With DFT (PBEsol), we obtain for FeCo6Ga5 (space group Cmmm) a ΔEf of -0.29 eV atom⁻¹.
With hybrid DFT (HSE06), we obtain for orthorhombic Ca2PdCuAl4 (space group No. 38) (remark: doubtful: it includes the strain energy of another functional's geometry) a ΔEf of -0.54 eV atom⁻¹.
Calculations on triclinic ReWCr10 (space group No. 2) with SCAN+rVV10 (remark: doubtful: it includes the strain energy of another functional's geometry) yield a ΔEf of 0.21 eV atom⁻¹.
Calculations on orthorhombic Rb2CuAuI2Br4 (space group No. 69) with DFT (r2SCAN) yield a ΔEf of -1.08 eV atom⁻¹.
With MS-B86bl, we obtain for mullite-type Bi2Fe4O9 (remark: not the ground state; doubtful: it includes the strain energy of another functional's geometry) a ΔEf of -1.12 eV atom⁻¹.
Calculations on an ultrathin sheet of monoclinic PdSnSe3 (space group No. 11) (1L nanosheet) with rVV10 yield a ΔEf of -0.23 eV atom⁻¹.
Calculations on orthorhombic Cs2Ni3Te4 (space group No. 69) with DFT (PBEsol) (remark: doubtful: two programs disagree under PBEsol) yield a ΔEf of -0.46 eV atom⁻¹.
With hybrid DFT (HSE06), we obtain for monoclinic Co3Si2Ge2 (space group No. 8) a ΔEf of 0.04 eV atom⁻¹.
With PET-OMat-S (machine-learned potential), we obtain for tetragonal Cu8Ni4In3Sn (space group No. 107) a ΔEf of -0.03 eV atom⁻¹.
Calculations on rhombohedral Pd8AuSn6 (space group No. 148) with hybrid DFT (HSE06) (remark: doubtful: it includes the strain energy of another functional's geometry) yield a ΔEf of -0.56 eV atom⁻¹.
Calculations on Ta4Ir5Zn (space group P4/mmm) with vdW-DF (remark: doubtful: it includes the strain energy of another functional's geometry) yield a ΔEf of -0.53 eV atom⁻¹.
Calculations on trigonal NbW4CN4 (space group No. 156) with DFT (LDA) (remark: doubtful: it includes the strain energy of another functional's geometry) yield a ΔEf of -0.64 eV atom⁻¹.
With DFT (r2SCAN), we obtain for monoclinic YWN3 (space group No. 15) a ΔEf of -1.24 eV atom⁻¹.
Calculations on Zn2TaN3 (space group Cmc21) with hybrid DFT (HSE06) yield a ΔEf of -0.58 eV atom⁻¹.
With PET-MAD-S 1.6 (machine-learned potential), we obtain for monoclinic ordered Cd0.2Hg0.8Se0.1S0.3Te0.6 (space group No. 6) a ΔEf of -0.26 eV atom⁻¹.
Calculations on monoclinic ordered Ta0.6Nb0.4W (space group No. 10) with MACE-MPA-0 (machine-learned potential) yield a ΔEf of -0.06 eV atom⁻¹.
Calculations on monoclinic Ba3In2As3P (space group No. 8) with hybrid DFT (HSE06) yield a ΔEf of -0.95 eV atom⁻¹.
Calculations on rhombohedral Cd3InGaO6 (space group No. 160) with MACE-MPA-0+D3(BJ) (machine-learned potential) yield a ΔEf of -1.49 eV atom⁻¹.
Calculations on orthorhombic ruthenium dinitride (space group No. 58) with PET-OMAD-S (machine-learned potential) yield a ΔEf of 0.13 eV atom⁻¹.
Calculations on W4Sn2Te7SSe4 (space group P1) with MACE-MPA-0 (machine-learned potential) (remark: doubtful: it includes the strain energy of another functional's geometry) yield a ΔEf of -0.16 eV atom⁻¹.
Calculations on tetragonal Ba2Rh (space group No. 136) with DFT (LDA) (remark: doubtful: it includes the strain energy of another functional's geometry) yield a ΔEf of -0.06 eV atom⁻¹.
Calculations on triclinic ordered LaSe0.75S1.25 (space group No. 1) with MS1 (remark: doubtful: it includes the strain energy of another functional's geometry) yield a ΔEf of -1.93 eV atom⁻¹.
Calculations on monoclinic KRhSeS (space group No. 12) with rVV10 (remark: doubtful: it includes the strain energy of another functional's geometry) yield a ΔEf of -0.77 eV atom⁻¹.
Calculations on monoclinic La3MoW2N6 (space group No. 12) with PET-OMAD-S (machine-learned potential) yield a ΔEf of -0.95 eV atom⁻¹.
With hybrid DFT (HSE06), we obtain for triclinic MgBeGe2P3Sb (space group No. 1) a ΔEf of -0.21 eV atom⁻¹.
With r2SCAN+D3(BJ), we obtain for HfSeTe (space group Pm) a ΔEf of -1.26 eV atom⁻¹.
With DFT (LDA), we obtain for hexagonal Ca2Pb3As3O12Br (space group No. 176) (remark: doubtful: it includes the strain energy of another functional's geometry) a ΔEf of -2.03 eV atom⁻¹.
With DFT (LDA), we obtain for tetragonal BaNiSnGe2 (space group No. 107) (remark: doubtful: it includes the strain energy of another functional's geometry) a ΔEf of -0.51 eV atom⁻¹.
With hybrid DFT (HSE06), we obtain for monoclinic W6Mo3Cr3C2N10 (space group No. 8) (remark: doubtful: it includes the strain energy of another functional's geometry) a ΔEf of -0.08 eV atom⁻¹.
With DFT (LDA), we obtain for tetragonal Y2CoZn (space group No. 123) (remark: doubtful: it includes the strain energy of another functional's geometry) a ΔEf of -0.26 eV atom⁻¹.
With TPSS, we obtain for CoRhAs2P2 (space group Pc) (remark: doubtful: it includes the strain energy of another functional's geometry) a ΔEf of -0.46 eV atom⁻¹.
Calculations on tetragonal MgLa3Y2 (space group No. 123) with MACE-MPA-0 (machine-learned potential) yield a ΔEf of -0.01 eV atom⁻¹.